Simulation summary

Si substituting for Ti at the metastable form of the coincidence interface of C54 TiSi2(001) with N-terminated TiN(111), most stable site, one antisite atom per 1.38 nm², matched at 7:19 surface cells, rotated by 4.2°, TiN strained by -3.1% and -3.6%, with a the shortest axis and c the longest by r2SCAN (remark: an idealized interface, with no sites tried inside the TiN; the clean interface may be only metastable) => shortest Si-N interatomic distance around the antisite 1.83 Å, net Bader charge of the antisite Si 1.83 e, m_Si,antisite (Hirshfeld) 0.00 Bohr magnetons, Voronoi cell volume of the Si antisite atom 11.4 Å³